Computed values

* Li2HfSe3 (C2/m): G0W0 from r²SCAN (with r²SCAN's spin-orbit coupling added) computed lowest direct G₀W₀ quasiparticle gap including SOC 2.49 eV, computed Eg,dir − Eg (G0W0+SOC) 0.20 eV
* AgAlSiTe₄ (No. 82): r²SCAN+rVV10 atomic volume 30.4 A^3/atom
* Fe₄Al₃ (No. 166), no spin: DFT-r2SCAN formation enthalpy 0.07 eV/atom
* zinc tin antimonide(110) surface (No. 122): RPBE DFT-RPBE adsorption energy E_ads of H 0.15 eV, CH₃ adsorption energy (RPBE) 0.71 eV, energy of adsorption of H minus that of CH₃ using the Hammer–Hansen–Nørskov revised PBE (RPBE) functional -0.56 eV